1. α-cristobalite SiO2(101) with 4.9 ≡Si-OH per nm² (one OH per surface Si bearing it), etch step (*O)SiF3 + HCl(g) → *OH + SiClF3(g) (HCl breaking the last Si-O back bond; once the site has reacted with 2 HF), 1.63 nm² supercell: ωB97M-V//r2SCAN+rVV10 with a CCSD(T) cluster correction (remark: not checked against measurements) E_ads of the reactant prior to reaction (more negative = stronger binding) -0.43 eV, ΔE_rxn (separated reactants → separated products) 0.58 eV, energy of the adsorbed products relative to the separated reactants, before desorption 0.24 eV, energy to desorb the gaseous product 0.33 eV
2. stepped Si(001)-(2×1) with rebonded SB steps, H-terminated except at the reaction site, reaction NH3(g) → NH2* + H* (dissociative adsorption) at two neighbouring rebonded atoms at a step's foot (bare Si and bare Si), 4.73 nm² supercell: HSE06-D3(BJ)//r2SCAN+rVV10 (remark: not checked against measurements) adsorption energy before reaction, E(adsorbed) − E(separated) -1.38 eV, E(product) − E(separated reactants) -2.50 eV
3. otherwise Cl-covered Ge(001)-2×1, reaction PH3(g) → PH2* + H* (dissociative adsorption) at the two atoms of one dimer (bare Ge and bare Ge), 2.56 nm² cell: RPBE//r2SCAN+rVV10 (remark: not checked against measurements) adsorption energy before reaction, E(adsorbed) − E(separated) -0.79 eV, E(product) − E(separated reactants) -0.90 eV
4. fluorinated anatase TiO2(101) at an F density of 10.3 per nm², ligand transfer F* + Si(CH3)4 → CH3* + SiF(CH3)3, which hands CH3 to a top Ti atom (originally bonded to 4 O and 2 F), 1.16 nm² supercell: HSE06-D3(BJ)//r2SCAN+rVV10 (remark: not checked against measurements) E_ads of the reactant prior to reaction (more negative = stronger binding) -0.45 eV, ΔE_rxn (separated reactants → separated products) 0.20 eV, energy of the adsorbed products relative to the separated reactants, before desorption -0.24 eV, energy to desorb the gaseous product 0.44 eV